With DFT-r2SCAN, we obtain for a (11-20) slab of Sc4Au3In (R-3m) (film 4.8 angstroms in thickness) a mean NN distance of 2.755 Å, a film thickness t from the outermost nuclear positions of 3.297 Å and a minimum interatomic distance of 2.703 Å. With DFT-r2SCAN, we obtain for a (11-20) slab of Sc2AsTe (P63/mmc) (film 7.8 angstroms in thickness) a mean NN distance of 2.687 Å, a film thickness t from the outermost nuclear positions of 6.534 Å and a minimum interatomic distance of 2.610 Å. Calculations on a (1 0 0) slab of AgVF6 (C2/m) (film 11.8 angstroms in thickness) with DFT-PBEsol yield a mean NN distance of 1.856 Å, a film thickness t from the outermost nuclear positions of 11.32 Å and a minimum interatomic distance of 1.740 Å. Calculations on a (1 1 0) slab of Sr2InSn (Fm-3m) (film 11.3 angstroms in thickness) with DFT-r2SCAN yield a mean NN distance of 3.459 Å, a film thickness t from the outermost nuclear positions of 8.934 Å and a minimum interatomic distance of 3.423 Å. With DFT-r2SCAN, we obtain for a (0 0 1) slab of Au5Ag6Zn (Immm) (film 12.0 angstroms in thickness) a mean NN distance of 2.810 Å, a film thickness t from the outermost nuclear positions of 10.16 Å and a minimum interatomic distance of 2.695 Å. With DFT-PBEsol, we obtain for a thin film exposing the (10-10) face of YZn2Ga (roughly 7 angstroms thick, using the ordered phase's crystallographic axes, outermost yttrium atoms replaced by dysprosium) a mean NN distance of 2.681 Å, a geometric thickness (center to center of the outermost atoms) of 6.051 Å and a separation between a replacement atom and the closest atom in the rest of the thin film of 2.874 Å. With DFT-HSE06, we obtain for a (0 1 0) slab of SrSn2Te3 (Immm) (film 9.6 angstroms in thickness) a mean NN distance of 3.153 Å, a film thickness t from the outermost nuclear positions of 6.520 Å and a minimum interatomic distance of 3.043 Å. With DFT-HSE06, we obtain for a (11-20) slab of LaZrSbO6 (P312) (film 5.4 angstroms in thickness) a mean NN distance of 1.955 Å, a film thickness t from the outermost nuclear positions of 4.552 Å and a minimum interatomic distance of 1.856 Å.